| compound | symmetry | functional | result |
|---|---|---|---|
| SrIr<sub>4</sub>In<sub>2</sub>Ge<sub>4</sub> | I-42m, #121 | DFT (r2SCAN) | principal component of the electric field gradient at the strontium site 1.94 ×10²¹ V/m²; asymmetry parameter of the electric field gradient at Sr 0.00; magnitude of e²qQ/h at the Sr site 14.3 MHz; highest pure quadrupole resonance frequency of strontium 2.38 MHz; principal component of the electric field gradient at the indium site -22.8 ×10²¹ V/m²; asymmetry parameter of the electric field gradient at In 0.53 |
| NiRh<sub>3</sub>Zn<sub>4</sub> | P4/mmm, #123 | DFT (r2SCAN) | ΔE<sub>f</sub> -0.4 eV per atom |
| Y<sub>2</sub>Ir<sub>2</sub>O<sub>7</sub> | Fd-3m, #227 | DFT (r2SCAN) | Y 4d PDOS at E<sub>F</sub> (states/eV/Y atom) 0.034; Ir 5d PDOS at E<sub>F</sub> (states/eV/Ir atom) 0.90; O 2p PDOS at E<sub>F</sub> (states/eV/O atom) 0.11 |
| Zr<sub>2</sub>TiNiIr<sub>2</sub>Al<sub>3</sub> | Amm2, #38 | DFT (r2SCAN) | stiffness coefficient c<sub>11</sub> 201 GPa; stiffness coefficient c<sub>12</sub> 148 GPa; stiffness coefficient c<sub>13</sub> 142 GPa; stiffness coefficient c<sub>22</sub> 259 GPa; stiffness coefficient c<sub>23</sub> 108 GPa; stiffness coefficient c<sub>33</sub> 279 GPa |
| CuCrRuO<sub>6</sub> | P-31c, #163 | DFT (r2SCAN) | ΔE<sub>f</sub> -1.2 eV per atom |
| TlInICl | R3m, #160 | r2SCAN+rVV10 shifted to the HSE06 gap | calculated excess of the optical onset over the energy gap 0.19 eV; direct-transition absorption onset at α = 10 × 10⁴ cm⁻¹ 2.97 eV; optical absorption coefficient for vertical transitions at a wavelength of 589 nm 0.46 per μm; η<sub>max</sub> of an ideal 0.5 μm thick solar cell (direct transitions only) 15.7 % |
| Y<sub>2</sub>RhSi<sub>3</sub> | P6<sub>3</sub>/mmc, #194 | DFT (r2SCAN) | mean Bader effective charge Q<sub>B</sub> of Y 1.73 e; mean Bader effective charge Q<sub>B</sub> of Rh -1.52 e; mean Bader effective charge Q<sub>B</sub> of Si -0.64 e |
| C<sub>9</sub>H<sub>6</sub>O | P2<sub>1</sub>2<sub>1</sub>2<sub>1</sub>, #19 | r2SCAN+rVV10 | Bader volume averaged over C sites 11.6 Å^3; Bader volume averaged over H sites 6.1 Å^3; Bader volume averaged over O sites 18.3 Å^3 |
| HgTiVI6 | P312 | r2SCAN+U+rVV10 | Ti atomic magnetic moment μ(Ti) 0.18 μB; V atomic magnetic moment μ(V) 2.64 μB |
| Y<sub>5</sub>Cu<sub>2</sub>Te<sub>2</sub> | Cmce, #64 | r2SCAN+rVV10 | calculated fundamental gap including spin–orbit effects 0.00 eV |
| SnIrTe | P21 | DFT (r2SCAN) | stiffness coefficient c<sub>44</sub> 70.7 GPa; stiffness coefficient c<sub>55</sub> 60.2 GPa; stiffness coefficient c<sub>66</sub> 87.8 GPa; stiffness coefficient c<sub>15</sub> 7.2 GPa; stiffness coefficient c<sub>25</sub> -16.6 GPa; stiffness coefficient c<sub>35</sub> -18.2 GPa |
| PuAgGa | P-6m2, #187 | DFT (r2SCAN) | volume per atom 21 Å^3/atom |
| Sr6S5 | C2/m | r2SCAN+rVV10 shifted to the HSE06 gap | n (λ = 589 nm, E at 42° to c) 1.90; refractive index at 589 nm for light polarized at 22° to a 2.23; refractive index at 589 nm for light polarized along b 2.35 |
| PuOs<sub>2</sub>Si<sub>2</sub> | I4/mmm, #139 | DFT (r2SCAN) | lightness (L*) 71; CIE a* 3; b* coordinate in CIELAB colour space 0.00; chroma in the CIE L*a*b* colour space 3 |
| LiInZrBr<sub>6</sub> | P-31c, #163 | r2SCAN+rVV10 shifted to the HSE06 gap | refractive index for 589 nm light polarised normal to the c axis 2.36; refractive index n<sub>c</sub> at 589 nm 2.47 |
| PtZn<sub>5</sub> | Cmmm, #65 | DFT (r2SCAN) | ε<sub>1</sub> at 633 nm -14; ε″(633 nm) 24 |